DFT results

crystal & case & functional & remark & stable charge state across the a-In$_{3}$GaZn$_{2}$O$_{8}$ band gap [e] \\
\hline
O vacancy decorated with 2 F atoms near the amorphous Al$_{2}$O$_{3}$/amorphous In$_{3}$GaZn$_{2}$O$_{8}$ interface & 2.6 Å into the amorphous In3GaZn2O8 from interface 1 & HSE & one site in one model; shallow levels aren't counted & 0.00 \\
regular O atom (as a self-trapping site) near the interface of amorphous HfO2 on amorphous In3GaZn2O8 & 5.3 Å into the amorphous HfO2 from interface 2, at a site bonded to 2 Hf & TASK & one site in one model; shallow levels aren't counted & 0.00 \\